Calculated properties

* RaSn(BO3)2 (space group R-3, #148): DD-r2SCANH with spin-orbit coupling DD-r²SCANH E_g(min. direct) − E_g(fundamental) 0.17 eV
* tetragonal BaO2 (space group I4/mmm): DD-r2SCANH with spin-orbit coupling DD-r²SCANH E_g(min. direct) − E_g(fundamental) 0.00 eV